At the PBEsol level, the (11-20) surface of Zr4Sb2AsP in P-3m1 (5.7 Å film) shows a work function of 4.09 eV. According to HSE06, a (110)-oriented slab of Hf3Pt2Sc (about 8 Å thick (on the ordered crystal's own axes), with Ti for the outermost Sc) has a work function of 3.59 eV. According to r2SCAN, a (11-20)-oriented slab of Al5Co2NiRu2 (about 8 Å thick (on the ordered crystal's own axes)) has a work function of 4.83 eV. At the r2SCAN level, the (1 0 0) surface of C4TaZr4 in I4/m, no. 87 (3.6 Å film) shows a work function of 3.17 eV.